Relaxed structures from a DFT study of interstitial Cr at the Frank partial of vacancy type in Si (Fd-3m)

They can include metastable forms and reference structures, such as a clean host or a free molecule. Learned potentials proposed many of the starting structures, and made any amorphous part.

The defect in the dipole's cell (CrSi616, charge +2, net moment 4 μB), relaxed in r2SCAN:
617
Lattice="21.269 -20.057 -2.2998 19.0102 20.057 1.6686 0 0 15.3992" pbc="T T T"
Si 31.868 -7.059 -0.554
Si 34.044 -6.057 -0.588
Si 34.06 -3.663 -0.613
Si 29.58 -3.256 -0.599
Si 36.29 -2.792 -0.621
Si 23.001 -13.386 -0.361
Si 23.028 -11.036 -0.365
Si 29.717 -10.598 -0.446
Si 25.256 -10.168 -0.394
Si 25.282 -7.812 -0.393
Si 20.737 -7.299 -0.356
Si 27.473 -6.824 -0.433
Si 20.725 -4.992 -0.351
Si 27.48 -4.455 -0.414
Si 22.926 -4.216 -0.36
Si 18.59 -1.136 -0.364
Si 18.449 -17.278 -0.337
Si 20.721 -16.523 -0.346
Si 20.746 -14.174 -0.34
Si 16.195 -13.318 -0.303
Si 16.203 -10.955 -0.294
Si 18.486 -10.34 -0.329
Si 18.497 -8.021 -0.336
Si 14.02 -6.879 -0.293
Si 14.033 -4.545 -0.33
Si 16.339 -4.171 -0.344
Si 22.744 -1.936 -0.29
Si 11.763 -9.708 -0.193
Si 11.729 -7.32 -0.163
Si 24.856 -1.118 -0.212
Si 7.357 -6.048 -0.084
Si 24.809 1.151 -0.149
Si 7.39 -3.631 -0.043
Si 9.66 -2.884 -0.047
Si 2.825 -0.38 0.042
Si 7.313 0.443 0.128
Si 27.085 1.376 0.078
Si 9.549 -0.347 0.241
Si 30.79 0.25 1.091
Si 33.026 -0.453 1.198
Si 30.748 -3.911 1.343
Si 32.93 -2.887 1.313
Si 13.173 -1.366 1.276
Si 39.712 -0.38 1.304
Si 37.465 0.395 1.283
Si 30.727 -6.339 1.377
Si 15.451 -1.138 1.435
Si 30.633 2.971 1.375
Si 32.911 3.663 1.359
Si 32.929 6.085 1.41
Si 26.373 -13.257 1.537
Si 26.399 -10.882 1.526
Si 28.58 -9.885 1.486
Si 28.616 -7.497 1.483
Si 24.121 -7.144 1.54
Si 26.302 -3.874 1.538
Si 15.427 1.128 1.531
Si 28.542 7.391 1.511
Si 28.517 9.772 1.525
Si 21.868 -17.287 1.576
Si 24.125 -16.488 1.569
Si 17.324 -14.124 1.615
Si 24.145 -14.126 1.561
Si 19.601 -13.423 1.589
Si 19.625 -11.084 1.591
Si 21.879 -10.318 1.565
Si 15.113 -10.094 1.639
Si 21.895 -7.986 1.564
Si 15.106 -7.749 1.626
Si 17.397 -7.243 1.592
Si 17.415 -4.944 1.582
Si 24.113 -4.817 1.557
Si 19.634 -4.228 1.577
Si 12.964 -3.655 1.593
Si 19.601 -1.921 1.57
Si 21.745 -1.149 1.632
Si 17.535 1.952 1.606
Si 26.259 6.914 1.615
Si 21.8 10.362 1.65
Si 24.08 10.984 1.616
Si 24.094 13.346 1.625
Si 12.838 -10.641 1.713
Si 26.058 -1.587 1.717
Si 21.703 1.153 1.675
Si 17.358 4.231 1.679
Si 23.943 4.195 1.66
Si 12.775 4.421 1.739
Si 26.249 4.577 1.662
Si 19.558 5.01 1.67
Si 19.547 7.316 1.676
Si 14.993 7.808 1.714
Si 21.785 8.044 1.655
Si 15.027 10.167 1.716
Si 17.253 11.044 1.686
Si 17.284 13.396 1.683
Si 19.538 14.188 1.662
Si 19.567 16.538 1.669
Si 21.839 17.293 1.661
Si 8.411 -6.986 1.827
Si 10.658 -6.366 1.788
Si 10.66 -3.947 1.836
Si 23.85 1.924 1.778
Si 12.805 6.8 1.754
Si 10.569 10.593 1.769
Si 3.978 -3.55 1.911
Si 6.247 -2.799 1.899
Si 3.999 2.802 1.943
Si 10.693 3.147 1.931
Si 6.233 3.662 1.934
Si 6.243 6.056 1.909
Si 8.421 7.055 1.877
Si 6.199 -0.387 2.028
Si 3.961 0.41 1.979
Si 27.675 0.108 2.05
Si 10.564 0.683 2.222
Si 29.715 -0.697 2.953
Si 12.602 -0.117 3.145
Si 34.059 -3.662 3.246
Si 29.586 -3.162 3.249
Si 36.29 -2.792 3.231
Si 36.334 -0.397 3.199
Si 34.101 0.403 3.156
Si 31.869 -7.061 3.302
Si 34.044 -6.056 3.266
Si 34.039 2.817 3.274
Si 36.308 3.569 3.26
Si 29.614 3.992 3.343
Si 29.718 -10.598 3.405
Si 27.478 -6.803 3.419
Si 27.505 -4.427 3.436
Si 16.446 -1.901 3.381
Si 29.626 6.411 3.391
Si 31.873 7.026 3.351
Si 18.445 -17.277 3.511
Si 20.718 -16.523 3.503
Si 20.746 -14.173 3.509
Si 23.001 -13.384 3.489
Si 16.19 -13.322 3.547
Si 23.03 -11.033 3.485
Si 18.483 -10.342 3.521
Si 25.258 -10.162 3.456
Si 18.496 -8.024 3.514
Si 25.288 -7.804 3.458
Si 20.736 -7.301 3.494
Si 20.723 -4.994 3.499
Si 14.032 -4.547 3.519
Si 16.338 -4.171 3.506
Si 22.923 -4.219 3.492
Si 18.59 -1.136 3.485
Si 18.544 1.165 3.531
Si 14.22 1.584 3.451
Si 25.174 7.778 3.548
Si 25.171 10.123 3.533
Si 27.442 10.686 3.468
Si 16.201 -10.959 3.556
Si 14.019 -6.881 3.556
Si 22.745 -1.939 3.561
Si 24.853 -1.116 3.637
Si 20.689 1.939 3.592
Si 27.316 3.674 3.582
Si 13.976 3.871 3.64
Si 20.65 4.245 3.59
Si 16.164 4.823 3.614
Si 22.868 4.967 3.588
Si 16.161 7.15 3.631
Si 22.885 7.265 3.577
Si 18.386 7.999 3.606
Si 18.405 10.331 3.606
Si 13.885 10.883 3.646
Si 20.657 11.102 3.58
Si 13.915 13.26 3.637
Si 20.684 13.44 3.583
Si 16.14 14.135 3.611
Si 22.96 14.144 3.558
Si 16.163 16.499 3.605
Si 18.419 17.3 3.597
Si 11.761 -9.713 3.655
Si 11.728 -7.324 3.686
Si 24.836 1.15 3.726
Si 11.668 7.491 3.692
Si 11.707 9.881 3.688
Si 7.357 -6.046 3.767
Si 7.39 -3.631 3.807
Si 9.66 -2.884 3.803
Si 9.562 6.324 3.801
Si 2.825 -0.38 3.892
Si 0.577 0.394 3.869
Si 27.112 1.384 3.904
Si 7.368 2.877 3.862
Si 9.549 3.894 3.85
Si 7.313 0.443 3.978
Si 9.549 -0.347 4.091
Si 30.739 0.359 4.928
Si 32.973 -0.433 5.045
Si 13.173 -1.367 5.126
Si 37.465 0.396 5.135
Si 30.724 -6.326 5.224
Si 30.739 -3.895 5.178
Si 32.917 -2.871 5.161
Si 39.711 -0.38 5.156
Si 30.625 2.905 5.213
Si 32.893 3.655 5.213
Si 28.58 -9.881 5.335
Si 28.617 -7.492 5.331
Si 15.451 -1.138 5.285
Si 32.926 6.075 5.257
Si 28.552 7.36 5.339
Si 21.867 -17.286 5.425
Si 24.125 -16.487 5.418
Si 24.146 -14.125 5.411
Si 19.6 -13.423 5.439
Si 26.373 -13.255 5.387
Si 19.625 -11.084 5.441
Si 26.4 -10.88 5.376
Si 21.88 -10.317 5.414
Si 21.896 -7.985 5.414
Si 17.395 -7.244 5.442
Si 24.123 -7.14 5.39
Si 17.413 -4.946 5.431
Si 24.119 -4.814 5.406
Si 19.632 -4.229 5.427
Si 26.307 -3.864 5.383
Si 12.963 -3.655 5.442
Si 19.599 -1.923 5.419
Si 15.43 1.128 5.379
Si 28.522 9.749 5.369
Si 17.323 -14.124 5.463
Si 15.111 -10.096 5.488
Si 15.105 -7.751 5.475
Si 21.741 -1.15 5.481
Si 21.692 1.151 5.529
Si 17.538 1.951 5.452
Si 17.358 4.23 5.529
Si 23.944 4.189 5.511
Si 26.248 4.571 5.503
Si 19.558 5.009 5.519
Si 26.265 6.906 5.464
Si 19.547 7.315 5.525
Si 21.785 8.043 5.505
Si 21.8 10.361 5.499
Si 17.253 11.044 5.536
Si 24.08 10.983 5.466
Si 24.094 13.345 5.475
Si 17.284 13.396 5.534
Si 19.538 14.188 5.512
Si 19.567 16.538 5.519
Si 21.839 17.293 5.511
Si 12.837 -10.645 5.561
Si 10.657 -6.367 5.636
Si 26.065 -1.576 5.563
Si 23.834 1.918 5.627
Si 12.775 4.421 5.589
Si 12.805 6.799 5.605
Si 14.993 7.808 5.564
Si 15.027 10.167 5.566
Si 10.569 10.592 5.621
Si 8.412 -6.992 5.673
Si 10.659 -3.948 5.685
Si 6.247 -2.798 5.749
Si 8.421 7.055 5.728
Si 3.978 -3.55 5.76
Si 3.961 0.41 5.829
Si 3.999 2.802 5.793
Si 10.693 3.147 5.782
Si 6.233 3.662 5.784
Si 6.243 6.055 5.76
Si 6.198 -0.386 5.878
Si 27.682 0.125 5.88
Si 10.565 0.683 6.071
Si 29.721 -0.674 6.799
Si 36.322 -0.396 7.045
Si 12.603 -0.117 6.994
Si 34.084 0.403 6.996
Si 31.866 -7.055 7.147
Si 34.041 -6.05 7.114
Si 34.052 -3.654 7.09
Si 29.59 -3.142 7.091
Si 36.285 -2.789 7.079
Si 34.035 2.818 7.12
Si 36.306 3.569 7.11
Si 16.446 -1.901 7.231
Si 29.623 3.974 7.18
Si 29.626 6.396 7.233
Si 31.87 7.022 7.196
Si 23.002 -13.383 7.338
Si 23.031 -11.032 7.334
Si 29.718 -10.596 7.254
Si 25.259 -10.159 7.306
Si 25.29 -7.801 7.306
Si 20.736 -7.3 7.343
Si 27.481 -6.796 7.267
Si 20.724 -4.994 7.348
Si 27.51 -4.417 7.281
Si 22.925 -4.218 7.339
Si 18.589 -1.137 7.335
Si 14.222 1.584 7.299
Si 27.445 10.677 7.309
Si 18.446 -17.277 7.359
Si 20.719 -16.522 7.352
Si 20.746 -14.173 7.358
Si 16.19 -13.321 7.396
Si 16.201 -10.959 7.404
Si 18.484 -10.342 7.37
Si 18.496 -8.023 7.363
Si 14.018 -6.881 7.405
Si 14.031 -4.547 7.369
Si 16.337 -4.172 7.355
Si 22.745 -1.939 7.408
Si 18.537 1.164 7.383
Si 20.679 1.938 7.443
Si 27.321 3.675 7.425
Si 20.65 4.244 7.441
Si 22.867 4.965 7.435
Si 22.887 7.263 7.426
Si 25.176 7.775 7.393
Si 25.172 10.12 7.382
Si 20.657 11.102 7.429
Si 20.684 13.44 7.432
Si 22.959 14.144 7.408
Si 18.418 17.301 7.447
Si 11.761 -9.713 7.502
Si 11.728 -7.324 7.535
Si 24.852 -1.115 7.48
Si 13.976 3.871 7.489
Si 16.164 4.823 7.464
Si 16.161 7.149 7.481
Si 11.669 7.49 7.542
Si 18.386 7.998 7.455
Si 11.708 9.88 7.54
Si 18.405 10.33 7.456
Si 13.885 10.884 7.497
Si 13.915 13.26 7.488
Si 16.14 14.136 7.462
Si 16.162 16.499 7.456
Si 7.357 -6.047 7.613
Si 24.83 1.151 7.571
Si 7.391 -3.631 7.655
Si 9.66 -2.885 7.652
Si 2.824 -0.38 7.743
Si 0.576 0.394 7.72
Si 27.107 1.386 7.739
Si 7.368 2.877 7.712
Si 9.549 3.894 7.7
Si 9.562 6.324 7.651
Si 7.314 0.443 7.827
Si 9.549 -0.347 7.94
Si 30.734 0.364 8.784
Si 32.968 -0.429 8.896
Si 30.737 -3.89 9.021
Si 32.915 -2.867 9.011
Si 13.173 -1.366 8.976
Si 39.706 -0.379 9.005
Si 37.457 0.396 8.982
Si 30.723 -6.323 9.072
Si 15.451 -1.138 9.135
Si 30.625 2.907 9.063
Si 32.893 3.658 9.061
Si 32.926 6.077 9.103
Si 26.373 -13.255 9.236
Si 26.4 -10.879 9.225
Si 28.58 -9.88 9.184
Si 28.617 -7.49 9.179
Si 24.123 -7.14 9.238
Si 26.308 -3.865 9.228
Si 15.427 1.128 9.23
Si 28.552 7.361 9.178
Si 28.521 9.749 9.214
Si 21.868 -17.286 9.274
Si 24.125 -16.487 9.268
Si 17.325 -14.122 9.311
Si 24.146 -14.125 9.26
Si 19.602 -13.422 9.288
Si 19.627 -11.083 9.289
Si 21.881 -10.316 9.264
Si 15.112 -10.094 9.336
Si 21.897 -7.985 9.263
Si 15.106 -7.749 9.324
Si 17.396 -7.243 9.291
Si 17.413 -4.945 9.28
Si 24.119 -4.814 9.253
Si 19.632 -4.229 9.275
Si 12.964 -3.655 9.292
Si 19.6 -1.923 9.269
Si 21.743 -1.15 9.33
Si 17.534 1.952 9.304
Si 26.249 4.571 9.345
Si 26.265 6.906 9.312
Si 21.8 10.362 9.348
Si 24.081 10.983 9.314
Si 24.094 13.345 9.324
Si 12.837 -10.642 9.409
Si 26.06 -1.579 9.408
Si 21.688 1.15 9.377
Si 17.358 4.231 9.379
Si 23.945 4.19 9.359
Si 12.775 4.42 9.438
Si 19.558 5.009 9.369
Si 19.547 7.316 9.375
Si 14.994 7.807 9.414
Si 21.785 8.044 9.352
Si 15.027 10.166 9.416
Si 17.253 11.044 9.386
Si 17.284 13.396 9.383
Si 19.538 14.188 9.362
Si 19.567 16.538 9.369
Si 21.839 17.293 9.361
Si 8.411 -6.987 9.52
Si 10.658 -6.366 9.484
Si 10.66 -3.947 9.535
Si 23.828 1.92 9.47
Si 12.806 6.798 9.454
Si 10.568 10.596 9.469
Si 3.978 -3.55 9.61
Si 6.248 -2.799 9.598
Si 3.999 2.802 9.643
Si 10.694 3.147 9.631
Si 6.233 3.663 9.634
Si 6.243 6.056 9.609
Si 8.421 7.056 9.577
Si 6.199 -0.387 9.727
Si 27.672 0.126 9.715
Si 3.962 0.41 9.678
Si 10.565 0.683 9.921
Si 29.702 -0.681 10.644
Si 12.603 -0.118 10.844
Si 34.082 0.405 10.846
Si 34.053 -3.656 10.936
Si 29.585 -3.15 10.94
Si 36.286 -2.79 10.929
Si 36.321 -0.396 10.896
Si 31.868 -7.06 10.991
Si 34.042 -6.052 10.962
Si 34.043 2.82 10.964
Si 36.312 3.57 10.959
Si 29.611 3.992 11.017
Si 31.872 7.026 11.042
Si 29.718 -10.598 11.102
Si 27.479 -6.8 11.115
Si 27.507 -4.423 11.128
Si 16.446 -1.9 11.08
Si 29.625 6.411 11.077
Si 18.448 -17.277 11.209
Si 20.721 -16.522 11.202
Si 20.747 -14.172 11.208
Si 23.002 -13.384 11.188
Si 16.198 -13.313 11.246
Si 23.03 -11.032 11.184
Si 18.487 -10.339 11.22
Si 25.259 -10.161 11.155
Si 18.497 -8.021 11.213
Si 25.289 -7.802 11.155
Si 20.737 -7.299 11.192
Si 20.723 -4.993 11.197
Si 14.032 -4.546 11.218
Si 16.338 -4.171 11.205
Si 22.924 -4.219 11.187
Si 18.59 -1.136 11.184
Si 18.537 1.165 11.233
Si 14.22 1.584 11.151
Si 25.175 7.777 11.24
Si 25.172 10.122 11.231
Si 27.442 10.684 11.152
Si 16.205 -10.952 11.254
Si 14.019 -6.88 11.254
Si 22.744 -1.941 11.259
Si 24.853 -1.117 11.327
Si 20.679 1.94 11.293
Si 27.314 3.672 11.273
Si 13.976 3.871 11.339
Si 20.651 4.246 11.29
Si 16.164 4.823 11.314
Si 22.868 4.968 11.282
Si 16.161 7.149 11.331
Si 22.886 7.266 11.274
Si 18.386 7.998 11.305
Si 18.405 10.33 11.306
Si 13.885 10.885 11.346
Si 20.657 11.102 11.279
Si 13.913 13.262 11.335
Si 20.684 13.44 11.282
Si 16.139 14.137 11.311
Si 22.96 14.144 11.257
Si 16.16 16.5 11.304
Si 18.417 17.301 11.296
Si 11.762 -9.709 11.351
Si 11.728 -7.321 11.385
Si 24.818 1.148 11.413
Si 11.669 7.49 11.39
Si 11.708 9.88 11.386
Si 7.357 -6.048 11.463
Si 7.391 -3.631 11.506
Si 9.66 -2.885 11.502
Si 9.549 3.894 11.549
Si 9.562 6.324 11.5
Si 2.825 -0.38 11.591
Si 0.577 0.394 11.567
Si 27.092 1.382 11.576
Si 7.368 2.877 11.562
Si 7.313 0.442 11.677
Si 9.549 -0.347 11.79
Si 30.735 0.315 12.634
Si 13.173 -1.366 12.826
Si 32.982 -0.437 12.753
Si 37.465 0.396 12.828
Si 30.726 -6.339 12.918
Si 30.743 -3.909 12.86
Si 32.92 -2.877 12.863
Si 39.712 -0.38 12.853
Si 30.658 2.998 12.898
Si 32.931 3.675 12.914
Si 28.58 -9.885 13.033
Si 28.616 -7.497 13.026
Si 15.451 -1.138 12.985
Si 32.933 6.092 12.951
Si 28.541 7.386 13.011
Si 21.868 -17.286 13.125
Si 24.125 -16.488 13.118
Si 24.145 -14.126 13.11
Si 19.603 -13.422 13.138
Si 26.373 -13.257 13.086
Si 19.626 -11.083 13.14
Si 26.399 -10.882 13.074
Si 21.88 -10.317 13.114
Si 21.895 -7.985 13.113
Si 17.399 -7.241 13.141
Si 24.123 -7.143 13.088
Si 17.415 -4.943 13.131
Si 24.113 -4.816 13.103
Si 19.634 -4.227 13.126
Si 26.306 -3.874 13.077
Si 12.964 -3.655 13.142
Si 19.6 -1.921 13.119
Si 15.427 1.128 13.081
Si 28.517 9.768 13.061
Si 17.326 -14.122 13.163
Si 15.118 -10.088 13.187
Si 15.107 -7.744 13.175
Si 21.744 -1.148 13.179
Si 21.686 1.153 13.228
Si 17.535 1.952 13.156
Si 17.358 4.231 13.229
Si 23.945 4.199 13.21
Si 26.253 4.575 13.192
Si 19.557 5.01 13.218
Si 26.26 6.912 13.163
Si 19.547 7.316 13.225
Si 21.785 8.044 13.203
Si 21.8 10.362 13.198
Si 17.253 11.044 13.235
Si 24.081 10.984 13.164
Si 24.094 13.345 13.174
Si 17.284 13.396 13.232
Si 19.538 14.188 13.211
Si 19.567 16.538 13.218
Si 21.839 17.293 13.21
Si 12.841 -10.628 13.261
Si 10.658 -6.366 13.336
Si 26.046 -1.589 13.263
Si 23.827 1.93 13.309
Si 12.775 4.421 13.288
Si 12.805 6.799 13.304
Si 14.994 7.808 13.263
Si 15.027 10.167 13.265
Si 10.569 10.593 13.316
Si 8.411 -6.987 13.373
Si 10.66 -3.947 13.385
Si 6.248 -2.8 13.448
Si 8.421 7.055 13.426
Si 3.978 -3.55 13.459
Si 3.961 0.409 13.528
Si 3.999 2.802 13.492
Si 10.693 3.147 13.481
Si 6.233 3.662 13.483
Si 6.243 6.056 13.458
Si 6.199 -0.387 13.577
Si 27.671 0.117 13.553
Si 10.565 0.683 13.771
Si 29.731 -0.845 14.45
Si 36.335 -0.398 14.742
Si 12.602 -0.117 14.694
Si 34.102 0.403 14.691
Cr 29.503 1.646 14.751
Si 34.048 2.818 14.823
Si 36.316 3.571 14.811
Si 16.447 -1.9 14.931
Si 29.629 4.144 14.903
Si 29.616 6.523 14.94
Si 31.889 7.039 14.897
Si 14.22 1.584 15.001
Si 27.442 10.683 15.009
Si 18.539 1.165 15.085
Si 20.682 1.941 15.146
Si 27.317 3.698 15.128
Si 20.649 4.246 15.14
Si 22.867 4.969 15.134
Si 22.885 7.267 15.126
Si 25.174 7.78 15.093
Si 25.17 10.125 15.082
Si 20.657 11.102 15.129
Si 20.684 13.44 15.132
Si 22.96 14.144 15.107
Si 18.419 17.3 15.146
Si 13.976 3.871 15.189
Si 16.164 4.823 15.163
Si 16.161 7.15 15.181
Si 11.668 7.491 15.241
Si 18.386 7.999 15.155
Si 11.707 9.881 15.237
Si 18.405 10.331 15.155
Si 13.886 10.884 15.195
Si 13.915 13.26 15.183
Si 16.14 14.136 15.16
Si 16.162 16.499 15.152
Si 9.562 6.324 15.35
Si 0.578 0.394 15.418
Si 7.368 2.877 15.412
Si 9.549 3.894 15.399
